Calculated properties

[LDA] ilmenite CdTiO₃ (remark: doubtful): harmonic mean of the directional hole effective masses = 1.642 m_e
[r²SCAN] SnS, isolated sheet, biaxially strained in plane by -0.75% (remark: doubtful: it relaxed to a cell whose proportions differ from the given one's by over 8%): harmonic mean of the directional hole effective masses = 0.879 m_e, strain energy E_s = 0.694 meV/atom, mean normal membrane stress (tension positive) = -0.334 N/m
[LDA] BiLiOS in P4/nmm: harmonic mean of the directional hole effective masses = 0.856 m_e, G_Hill = 43.29 GPa, modulus of elasticity (Hill average) = 109.9 GPa, elastic constant C11 = 159.3 GPa, elastic constant C12 = 68.48 GPa
[RPBE] Mg₂TiSiO₆ in R3, no. 146, ε_[11̄00] = -1%, uniaxial: harmonic mean of the directional hole effective masses = 1.716 m_e, strain energy E_s = 0.836 meV/atom, σ (uniaxial, tension positive) = -2.674 GPa
[PBE+D3(BJ)] MoSSe in P63mc: harmonic mean of the directional hole effective masses = 0.792 m_e
[GGA-PBE] BaNCSCl in P21/m (remark: doubtful): harmonic mean of the directional hole effective masses = 2.641 m_e
[GGA-PBEsol] Ba₂ZnWO₆ in Fm3̄m, no. 225, ε_[110] = +2.4%, uniaxial (remark: doubtful): harmonic mean of the directional hole effective masses = 0.770 m_e
[r²SCAN] Na2Zn2SiSe in P4mm (remark: doubtful): harmonic mean of the directional hole effective masses = 0.242 m_e
[GGA-PBE] arsenopyrite (FeAsS), (100) biaxial strain, ε = -1% (remark: doubtful: the k-points may have missed a band edge, or a crossing of bands): harmonic mean of the directional hole effective masses = 0.933 m_e
[GGA-PBEsol] TiO₂(B) in C2/m, no. 12, (100) biaxial strain, ε = -0.75% (remark: doubtful): harmonic mean of the directional hole effective masses = 4.308 m_e [experimental value: unstrained TiO2 (anatase, I41/amd): hole mass 0.8 m_e]
[WC] ZnBeSeTe in P3m1, no. 156: harmonic mean of the directional hole effective masses = 0.312 m_e
[GGA-PBEsol] tetragonal SrTiO₃ (remark: doubtful): harmonic mean of the directional hole effective masses = 1.515 m_e
[GGA-PBEsol] SrCaO₂ in P6̄m2, no. 187: harmonic mean of the directional hole effective masses = 0.776 m_e, G_Hill = 52.03 GPa, modulus of elasticity (Hill average) = 132.8 GPa, elastic constant C11 = 172.2 GPa, elastic constant C12 = 73.45 GPa
[r²SCAN] H₂Hg₂SiO₅ in Imm2, no. 44: harmonic mean of the directional hole effective masses = 1.899 m_e
[GGA-PBEsol] Ba₂ScNbO₆ in Pmm2, no. 25, (010) biaxial strain, ε = -1.2% (remark: doubtful): harmonic mean of the directional hole effective masses = 1.561 m_e
[GLLB-SC] Sn₃S₄Se₂, isolated sheet, biaxially strained in plane by +1%: harmonic mean of the directional hole effective masses = 0.526 m_e
[PBEsol+U] Li₈SnO₆ in P6₃cm, no. 185: harmonic mean of the directional hole effective masses = 1.962 m_e
[LAK] ScB₄N₅ in R3m, no. 160: harmonic mean of the directional hole effective masses = 0.701 m_e
[GLLB-SC] InGaO₃ in R3c, no. 161, (0001) biaxial strain, ε = +1.5%: harmonic mean of the directional hole effective masses = 1.885 m_e
[LAK] Pb₃ZrSn₂O₉ in Cmmm, no. 65 (remark: doubtful): harmonic mean of the directional hole effective masses = 1.787 m_e
[r²SCAN] NaLaZr2O6 in P4/mmm, at 4 GPa (remark: doubtful): harmonic mean of the directional hole effective masses = 1.436 m_e
[LDA] PbGe3Se4 in Pm, +3% biaxial strain in the (001) plane, other dimensions held: harmonic mean of the directional hole effective masses = 0.652 m_e, strain energy E_s = 12.86 meV/atom, average in-plane stress (tensile positive) = 2.737 GPa
[r²SCAN] LiAlCo4Se8 in F-43m: harmonic mean of the directional hole effective masses = 0.758 m_e, G_Hill = 41.46 GPa, modulus of elasticity (Hill average) = 106.4 GPa, elastic constant C11 = 121.9 GPa, elastic constant C12 = 62.12 GPa
[r²SCAN] AlN, shear strain of +2.4% between the [0001] and [112̄0] directions: harmonic mean of the directional hole effective masses = 0.718 m_e, strain energy E_s = 2.317 meV/atom, shear stress component = 2.978 GPa